Calculated properties

Calculations on a silicon dangling bond back-bonded to three carbon atoms near the interface of SiO2 with the (11-20) face of 4H-SiC (0.8 Å into the 4H-SiC from interface 2, total charge -1, reaction: Si-H → H in one of that atom's back bonds) with r²SCAN (remark: one path at one site in one model; only H's modes are counted; the same calculation in HSE06 missed its lab check) yield a zero-point correction to the forward barrier (with hydrogen) of -0.076 eV, a zero-point correction to the forward barrier (with deuterium) of -0.054 eV, a zero-point correction to the reverse barrier (with hydrogen) of -0.071 eV, a zero-point correction to the reverse barrier (with deuterium) of -0.050 eV, a zero-point correction to the reaction energy (with hydrogen) of -0.005 eV and a zero-point correction to the reaction energy (with deuterium) of -0.003 eV.

With r²SCAN+rVV10, we obtain for an O vacancy near the interface of amorphous HfO2 on monolayer MoS2 (2.1 Å into the amorphous HfO2 from interface 1, total charge +1, reaction: H in the O vacancy → the vacancy + H on a nearby anion) (remark: one path at one site in one model; may include a change elsewhere in the stack; only H's modes are counted; not checked against measurements) a zero-point correction to the forward barrier (with hydrogen) of -0.064 eV, a zero-point correction to the forward barrier (with deuterium) of -0.046 eV, a zero-point correction to the reverse barrier (with hydrogen) of -0.167 eV, a zero-point correction to the reverse barrier (with deuterium) of -0.118 eV, a zero-point correction to the reaction energy (with hydrogen) of 0.103 eV and a zero-point correction to the reaction energy (with deuterium) of 0.073 eV.

With r²SCAN, we obtain for a Si dangling bond (backed by two Si and one Ge, a model of the Pb1 centre) near the interface of SiO2 on Si0.75Ge0.25(001) pseudomorphic to Si (1.0 Å into the Si0.75Ge0.25 from interface 1, total charge 0, reaction: Si-H + NH3 → Si-NH2 + H2) (remark: one path at one site in one model; the bonds that change differ from those named; an end point may not be fully relaxed; only H's modes are counted, with one too many at the saddle; not checked against measurements) a zero-point correction to the forward barrier (with hydrogen) of -0.035 eV, a zero-point correction to the forward barrier (with deuterium) of -0.025 eV, a zero-point correction to the reverse barrier (with hydrogen) of 0.128 eV, a zero-point correction to the reverse barrier (with deuterium) of 0.090 eV, a zero-point correction to the reaction energy (with hydrogen) of -0.163 eV and a zero-point correction to the reaction energy (with deuterium) of -0.115 eV.

Calculations on an N dangling bond (backed by two Ga and one Al) near the interface of Si3N4 on the polar faces of Al0.25Ga0.75N (0.8 Å into the Al0.25Ga0.75N from interface 2, the N face, (000-1), of Al0.25Ga0.75N against Si3N4, total charge 0, reaction: N-H + H′2 → N-H′ + HH′) with r²SCAN (remark: one path at one site in one model; more than one step, with one saddle converged; only H's modes are counted; not checked against measurements) yield a zero-point correction to the forward barrier (with hydrogen) of -0.157 eV, a zero-point correction to the forward barrier (with deuterium) of -0.111 eV, a zero-point correction to the reverse barrier (with hydrogen) of -0.157 eV, a zero-point correction to the reverse barrier (with deuterium) of -0.111 eV, a zero-point correction to the reaction energy (with hydrogen) of 0.000 eV and a zero-point correction to the reaction energy (with deuterium) of 0.000 eV.

Calculations on a dangling bond of As3≡Ga• type near the GaAs(110)/HfO2 interface (1.0 Å into the GaAs from interface 1, the upper (110) face of GaAs against HfO2, total charge 0, reaction: Ga• + HF → Ga-F + H) with r²SCAN (remark: one path at one site in one model; the released atom ends up bonded, not free; an end point may not be fully relaxed; more than one step, with one saddle converged; the path dips below its start; only H's modes are counted; not checked against measurements) yield a zero-point correction to the forward barrier (with hydrogen) of -0.130 eV, a zero-point correction to the forward barrier (with deuterium) of -0.092 eV, a zero-point correction to the reverse barrier (with hydrogen) of -0.061 eV, a zero-point correction to the reverse barrier (with deuterium) of -0.043 eV, a zero-point correction to the reaction energy (with hydrogen) of -0.068 eV and a zero-point correction to the reaction energy (with deuterium) of -0.048 eV.

Calculations on V_O near the interfaces of SiO2 on polar-terminated GaN (1.2 Å into the amorphous SiO2 from interface 1, the Ga face, (0001), of GaN against SiO2, total charge 0, reaction: the O vacancy + H2 → 2 H on its cations) with r²SCAN (remark: one path at one site in one model; more than one step, with one saddle converged; only H's modes are counted, with one too many at the saddle; not checked against measurements) yield a zero-point correction to the forward barrier (with hydrogen) of 0.079 eV, a zero-point correction to the forward barrier (with deuterium) of 0.056 eV, a zero-point correction to the reverse barrier (with hydrogen) of 0.007 eV, a zero-point correction to the reverse barrier (with deuterium) of 0.005 eV, a zero-point correction to the reaction energy (with hydrogen) of 0.072 eV and a zero-point correction to the reaction energy (with deuterium) of 0.051 eV.

Calculations on an O vacancy near the o-HfO2(100)/a-SiO2 interface (0.6 Å into the amorphous SiO2 from interface 1, total charge +1, reaction: H in the O vacancy → the vacancy + H on a nearby anion) with r²SCAN (remark: one path at one site in one model; only H's modes are counted, with one too many at the saddle; not checked against measurements) yield a zero-point correction to the forward barrier (with hydrogen) of 0.001 eV, a zero-point correction to the forward barrier (with deuterium) of 0.001 eV, a zero-point correction to the reverse barrier (with hydrogen) of -0.061 eV, a zero-point correction to the reverse barrier (with deuterium) of -0.043 eV, a zero-point correction to the reaction energy (with hydrogen) of 0.063 eV and a zero-point correction to the reaction energy (with deuterium) of 0.044 eV.

Calculations on a Ge_2Si≡Ge• centre near the interface of SiO2 on relaxed Si0.25Ge0.75(001) (0.5 Å into the Si0.25Ge0.75 from interface 2, total charge 0, reaction: Ge-H + H′2 → Ge-H′ + HH′) with r²SCAN (remark: one path at one site in one model; only H's modes are counted; the same calculation in HSE06 missed its lab check) yield a zero-point correction to the forward barrier (with hydrogen) of -0.038 eV, a zero-point correction to the forward barrier (with deuterium) of -0.027 eV, a zero-point correction to the reverse barrier (with hydrogen) of -0.110 eV, a zero-point correction to the reverse barrier (with deuterium) of -0.078 eV, a zero-point correction to the reaction energy (with hydrogen) of 0.072 eV and a zero-point correction to the reaction energy (with deuterium) of 0.051 eV.

With r²SCAN, we obtain for oxygen vacancy (V_O) close to the interface between amorphous Al2O3 and amorphous SiO2 (0.5 Å into the amorphous Al2O3 from interface 2, total charge +1, reaction: H in the O vacancy → the vacancy + H on a nearby anion) (remark: one path at one site in one model; only H's modes are counted; not checked against measurements) a zero-point correction to the forward barrier (with hydrogen) of -0.050 eV, a zero-point correction to the forward barrier (with deuterium) of -0.035 eV, a zero-point correction to the reverse barrier (with hydrogen) of -0.147 eV, a zero-point correction to the reverse barrier (with deuterium) of -0.104 eV, a zero-point correction to the reaction energy (with hydrogen) of 0.097 eV and a zero-point correction to the reaction energy (with deuterium) of 0.069 eV.

Calculations on an O monovacancy close to the am-SiO2/beta-Ga2O3(-201) heterointerface (1.0 Å into the β-Ga2O3 from interface 1, total charge +2, reaction: H in the O vacancy + H on a nearby anion → the vacancy + H2) with r²SCAN (remark: one path at one site in one model; only H's modes are counted; not checked against measurements) yield a zero-point correction to the forward barrier (with hydrogen) of -0.166 eV, a zero-point correction to the forward barrier (with deuterium) of -0.117 eV, a zero-point correction to the reverse barrier (with hydrogen) of 0.001 eV, a zero-point correction to the reverse barrier (with deuterium) of 0.001 eV, a zero-point correction to the reaction energy (with hydrogen) of -0.167 eV and a zero-point correction to the reaction energy (with deuterium) of -0.118 eV.

Calculations on an O vacancy in the near-interface region of SiO2 on strained Si0.5Ge0.5(001) (matched to Si) (2.0 Å into the amorphous SiO2 from interface 1, total charge 0, reaction: Si-Si + H2 → Si-H + H-Si) with r²SCAN (remark: one path at one site in one model; may include a change elsewhere in the stack; only H's modes are counted; not checked against measurements) yield a zero-point correction to the forward barrier (with hydrogen) of -0.021 eV, a zero-point correction to the forward barrier (with deuterium) of -0.015 eV, a zero-point correction to the reverse barrier (with hydrogen) of -0.104 eV, a zero-point correction to the reverse barrier (with deuterium) of -0.074 eV, a zero-point correction to the reaction energy (with hydrogen) of 0.084 eV and a zero-point correction to the reaction energy (with deuterium) of 0.059 eV.

With r²SCAN, we obtain for a regular Si-O bond near the interface of SiO2 on the polar faces of Al0.25Ga0.75N (1.6 Å into the amorphous SiO2 from interface 1, the metal face, (0001), of Al0.25Ga0.75N against SiO2, total charge 0, reaction: Si-O + H2O → Si-OH + H-O) (remark: one path at one site in one model; may include a change elsewhere in the stack; only H's modes are counted, with one too many at the saddle; not checked against measurements) a zero-point correction to the forward barrier (with hydrogen) of 0.023 eV, a zero-point correction to the forward barrier (with deuterium) of 0.017 eV, a zero-point correction to the reverse barrier (with hydrogen) of 0.020 eV, a zero-point correction to the reverse barrier (with deuterium) of 0.014 eV, a zero-point correction to the reaction energy (with hydrogen) of 0.004 eV and a zero-point correction to the reaction energy (with deuterium) of 0.003 eV.

Calculations on a normal Ge–Ge bond in the vicinity of the Ge(001)-GeO2 interface (model no. 2) (0.0 Å into the Ge from interface 1, total charge 0, reaction: Ge-Ge + HF → Ge-F + H-Ge) with r²SCAN (remark: one path at one site in one model; may include a change elsewhere in the stack; the products have a lower arrangement; only H's modes are counted; not checked against measurements) yield a zero-point correction to the forward barrier (with hydrogen) of -0.166 eV, a zero-point correction to the forward barrier (with deuterium) of -0.118 eV, a zero-point correction to the reverse barrier (with hydrogen) of -0.101 eV, a zero-point correction to the reverse barrier (with deuterium) of -0.072 eV, a zero-point correction to the reaction energy (with hydrogen) of -0.065 eV and a zero-point correction to the reaction energy (with deuterium) of -0.046 eV.

With rev-vdW-DF2, we obtain for H loss from (CH3)3CN* to give CH3C(CH2)(CH3)N* and H* on the Si-terminated (112) facet of tetragonal-phase MoSi2 already carrying 7.3 N adatoms per nm² (surface cell area 1.24 nm²) (remark: the layer has a lower arrangement that the search missed; the surface itself rearranges; may include a further rebuilding of the surface) a zero-point correction to the forward barrier of -0.16 eV.